First-principles data

diamond cubic Si [Fd-3m], S on Si's site next to Se on Si's site, charge +1, spin 1/2, about C3v symmetry, nucleus: Si with 4 Si at 2.35 to 2.37 Å, 3.79 Å from the atom with the most spin, mean of 6 alike by HSE06 hybrid DFT (remark: probably depends on the cell's size; sensitive to the k-mesh; the isotropic part lacks core polarization) -> weakest principal silicon-29 hyperfine coupling -12.5 MHz, middle principal silicon-29 HFC value by magnitude -13.2 MHz, largest-magnitude principal value of the ²⁹Si hyperfine tensor -14.5 MHz
4H-silicon carbide, complex of a Cl dopant on a C site and an As dopant on a Si site, 4H polytype, charge +1, spin 1/2, on the hexagonal site of C and the hexagonal site of Si, about Cs symmetry, nucleus: Si with 3 C at 1.83 Å and 1 Cl at 2.45 Å, with the most spin by HSE06 hybrid DFT (remark: the isotropic part lacks core polarization) -> weakest principal silicon-29 hyperfine coupling -55.5 MHz, middle principal silicon-29 HFC value by magnitude -55.6 MHz, largest-magnitude principal value of the ²⁹Si hyperfine tensor -185 MHz